Calculations on an O atom (neighbours In at 2.13 Å (which has 4 O), In at 2.13 Å (5 O), Zn at 2.17 Å (4 O), In at 2.27 Å (5 O); 2.28 Å from the defect) at an O vacancy (charge +2; the missing O was bonded to 3 In and 1 Ga; nearest metals In at 2.4 Å, In at 2.6 Å, Ga at 2.7 Å, In at 3.0 Å and Zn at 3.6 Å) in low-density amorphous InGaZnO4 (4.75 g/cm³) with DFT-r2SCAN (remark: such values missed their lab check; a learned potential made the glass; the structure isn't a minimum in HSE06; includes a lasting rearrangement of the glass) yield a C_Q (e²qQ/h) of ¹⁷O of 2.61 MHz and a η (EFG) of 0.74.